DFT results

LuS3 (space group Cmcm) by r2SCAN+rVV10 -> width of the hyperbolic range of photon energy 2.69 eV, chroma C* 8, lightness L* 85, redness a* -3, yellowness b* 7, least plasma energy over polarisations 0.39 eV
Y₂MgGe₂ (space group P4/mbm) by DFT-r2SCAN -> width of the hyperbolic range of photon energy 0.00 eV, lightness L* 75, least plasma energy over polarisations 2.35 eV, plasmonic quality −ε1/ε2 at 633 nm 0.00
KTh2Sb4Te2 (space group I4/mmm) by r2SCAN+rVV10 -> width of the hyperbolic range of photon energy 0.38 eV, chroma C* 1, lightness L* 70, redness a* 1, yellowness b* 1, least plasma energy over polarisations 0.10 eV
PdTa₂Se₆ (space group C2/m) by r2SCAN+rVV10 -> width of the hyperbolic range of photon energy 0.09 eV, chroma C* 1, lightness L* 67, redness a* 1, yellowness b* -1, least plasma energy over polarisations 0.27 eV
LiTiNi₂ (space group Fm3̄m) by DFT-r2SCAN -> width of the hyperbolic range of photon energy 0.00 eV, chroma C* 7, lightness L* 76, redness a* 1, yellowness b* -6, least plasma energy over polarisations 5.85 eV
Hg2GeSe (space group P-3m1) by r2SCAN+rVV10 -> width of the hyperbolic range of photon energy 0.28 eV, chroma C* 6, lightness L* 77, redness a* 6, yellowness b* 0.00, least plasma energy over polarisations 1.38 eV
CaNiAs (space group I41md) by DFT-r2SCAN -> width of the hyperbolic range of photon energy 0.00 eV, chroma C* 14, lightness L* 77, redness a* 0.00, yellowness b* 14, least plasma energy over polarisations 3.77 eV
CaIn₇Sn (space group Fmm2) by DFT-r2SCAN -> width of the hyperbolic range of photon energy 0.00 eV, chroma C* 1, lightness L* 93, redness a* 1, yellowness b* 1, least plasma energy over polarisations 5.40 eV
NiAs-type PtBi (space group P63/mmc) by DFT-r2SCAN -> width of the hyperbolic range of photon energy 0.00 eV, chroma C* 8, lightness L* 86, redness a* 0.00, yellowness b* 8, least plasma energy over polarisations 6.55 eV
Ba2MgGe2 (space group P4/mbm) by DFT-r2SCAN -> width of the hyperbolic range of photon energy 0.00 eV, chroma C* 6, lightness L* 72, redness a* -5, yellowness b* -2, least plasma energy over polarisations 1.42 eV
LiSr2Ge3 (space group Fmmm) by DFT-r2SCAN -> width of the hyperbolic range of photon energy 0.00 eV, chroma C* 1, lightness L* 69, redness a* 1, yellowness b* -1, share of sunlight that a flat surface absorbs 61 %
BaPdGe₃ (space group I4mm) by DFT-r2SCAN -> width of the hyperbolic range of photon energy 0.00 eV, chroma C* 3, lightness L* 76, redness a* 1, yellowness b* -3, least plasma energy over polarisations 3.89 eV
WI₂F₆ (space group C2/m) by DFT-r2SCAN -> width of the hyperbolic range of photon energy 1.68 eV, chroma C* 29, lightness L* 36, redness a* 29, yellowness b* -5, share of sunlight that a flat surface absorbs 74 %
HfRh2Zn (space group Fm-3m) by DFT-r2SCAN -> width of the hyperbolic range of photon energy 0.00 eV, chroma C* 19, lightness L* 72, redness a* 19, yellowness b* 3, least plasma energy over polarisations 2.94 eV
PtSbTe (space group P2₁3) by r2SCAN+rVV10 -> width of the hyperbolic range of photon energy 0.00 eV, chroma C* 2, lightness L* 77, redness a* -2, yellowness b* -1, least plasma energy over polarisations 4.01 eV
BaCdSb₂ (space group I4/mmm) by r2SCAN+rVV10 -> width of the hyperbolic range of photon energy 1.11 eV, chroma C* 12, lightness L* 65, redness a* -2, yellowness b* -12, least plasma energy over polarisations 0.34 eV
CaMgCd (space group Pnma) by DFT-r2SCAN -> width of the hyperbolic range of photon energy 0.00 eV, chroma C* 6, lightness L* 91, redness a* -1, yellowness b* 6, least plasma energy over polarisations 3.92 eV
LuCo₂Si₂ (space group I4/mmm) by DFT-r2SCAN -> width of the hyperbolic range of photon energy 0.00 eV, chroma C* 8, lightness L* 73, redness a* 5, yellowness b* 6, least plasma energy over polarisations 3.57 eV
NaCa₂As₃ (space group Cmcm) by r2SCAN+rVV10 -> width of the hyperbolic range of photon energy 2.82 eV, chroma C* 2, lightness L* 70, redness a* 2, yellowness b* 0.00, least plasma energy over polarisations 1.07 eV
TiRhAs (space group Pnma) by DFT-r2SCAN -> width of the hyperbolic range of photon energy 0.00 eV, chroma C* 1, lightness L* 78, redness a* 1, yellowness b* 1, share of sunlight that a flat surface absorbs 44 %
hP12-WB₂ by DFT-r2SCAN -> width of the hyperbolic range of photon energy 0.00 eV, chroma C* 6, lightness L* 75, redness a* 3, yellowness b* 6, least plasma energy over polarisations 5.16 eV
CaRhSi (space group Pnma) by DFT-r2SCAN -> width of the hyperbolic range of photon energy 0.00 eV, chroma C* 8, lightness L* 73, redness a* 5, yellowness b* 7, least plasma energy over polarisations 2.70 eV
Ba₇Ga₄Sb₉ (space group Pmmn) by r2SCAN+rVV10 -> width of the hyperbolic range of photon energy 0.44 eV, chroma C* 2, lightness L* 70, redness a* -1, yellowness b* -1, least plasma energy over polarisations 0.08 eV
Ta₄CoSi (space group P4/mcc) by r2SCAN+rVV10 -> width of the hyperbolic range of photon energy 0.00 eV, chroma C* 1, lightness L* 78, redness a* 0.00, yellowness b* -1, least plasma energy over polarisations 2.20 eV